At the r2SCAN level, Fe$_6$Au$_2$Si (I4/mmm) shows a total magnetic moment per atom of 0.00 μB per atom.
According to r2SCAN+U, Ni$_{19}$OsO$_{20}$ (P-1) has a total magnetic moment per atom of 0.03 μB per atom.
According to r2SCAN, BaCoN (Pnma) has a total magnetic moment per atom of 0.60 μB per atom.
At the r2SCAN+rVV10 level, MnIn$_{22}$SiAs$_8$Se$_{24}$ (Cm) (remark: the magnetic order is undecided) shows a total magnetic moment per atom of 0.09 μB per atom.
According to r2SCAN+rVV10, CaAg$_8$Cd$_2$MnGe$_4$Te$_8$Se$_8$ (C2) (remark: the magnetic order is undecided) has a total magnetic moment per atom of 0.16 μB per atom.
According to r2SCAN, Ti5TaW3 (P31m) has a total magnetic moment per atom of 0.00 μB per atom.
At the r2SCAN+rVV10 level, PbAu$_7$TcSb$_7$F$_{48}$ (P-1) (remark: the magnetic order is undecided) shows a total magnetic moment per atom of 0.05 μB per atom.
According to r2SCAN+rVV10, BiTa$_6$O$_{10}$(AsO$_4$)$_5$ (P1) has a total magnetic moment per atom of 0.00 μB per atom.
According to HSEsol, NaBaZrSbO$_6$ (P4/nmm) has a total magnetic moment per atom of 0.00 μB per atom.
At the r2SCAN level, Li$_3$Hf$_2$ZrIr$_3$Si$_3$ (P3m1) shows a total magnetic moment per atom of 0.00 μB per atom.
According to r2SCAN, W$_4$C$_3$O$_2$ (R-3m) has a total magnetic moment per atom of 0.00 μB per atom.
According to r2SCAN, MnCoB8 (P2/m) has a total magnetic moment per atom of 0.18 μB per atom.
According to r2SCAN, LiBeN (Cmce) has a total magnetic moment per atom of 0.00 μB per atom.
According to r2SCAN0, Ca$_{15}$CuO$_{16}$ (C2/m) (remark: the magnetic order is undecided) has a total magnetic moment per atom of 0.00 μB per atom.
At the r2SCAN level, YTa$_3$N$_6$ (P2$_1$/m) shows a total magnetic moment per atom of 0.00 μB per atom.
At the r2SCAN+U level, Fe$_{13}$O$_{20}$ (P2$_1$/c) shows a total magnetic moment per atom of 0.00 μB per atom.
At the r2SCAN+rVV10 level, RaThO3 (Pm-3m) shows a total magnetic moment per atom of 0.00 μB per atom.
At the r2SCAN+rVV10 level, Y$_2$TeSe (R-3m) shows a total magnetic moment per atom of 0.00 μB per atom.
At the r2SCAN level, Er$_5$Pd$_2$Cu (I4/mcm) (remark: 4f moments left out) shows a total magnetic moment per atom of 0.00 μB per atom.
According to r2SCAN, Sc$_2$BO$_2$ (R-3m) has a total magnetic moment per atom of 0.00 μB per atom.
At the r2SCAN+rVV10 level, Cs7In7Al2S16 (P1) shows a total magnetic moment per atom of 0.00 μB per atom.
According to r2SCAN, NiFeHfTi$_2$Mo$_{18}$S$_{41}$ (P1) (remark: the magnetic order is undecided) has a total magnetic moment per atom of 0.00 μB per atom.
According to r2SCAN, Cd2Cr3IrS8 (P4332) has a total magnetic moment per atom of 0.64 μB per atom.
According to r2SCAN, Rb$_2$Si$_3$O$_7$ (P6$_3$/mmc) has a total magnetic moment per atom of 0.00 μB per atom.
According to r2SCAN, NaNbO3 (R3c) has a total magnetic moment per atom of 0.00 μB per atom.
According to r2SCAN, Fe26Pt3 (R-3m) has a total magnetic moment per atom of 2.51 μB per atom.
At the r2SCAN+U level, W$_2$Sb$_4$O$_{13}$ (P1) shows a total magnetic moment per atom of 0.00 μB per atom.
According to r2SCAN, CaMnSiH (P4/nmm) (remark: the magnetic order is undecided) has a total magnetic moment per atom of 0.00 μB per atom.
At the HSE06+D3 level, Cd2PCl (I-42d) shows a total magnetic moment per atom of 0.00 μB per atom.
At the r2SCAN level, Ba$_3$Ca$_2$Si$_2$N$_6$ (C2/c) shows a total magnetic moment per atom of 0.00 μB per atom.
At the r2SCAN level, KScO$_2$ (Pna2$_1$) shows a total magnetic moment per atom of 0.00 μB per atom.
According to HSEsol, Mg$_2$As$_2$O$_7$ (Fd-3m) has a total magnetic moment per atom of 0.00 μB per atom.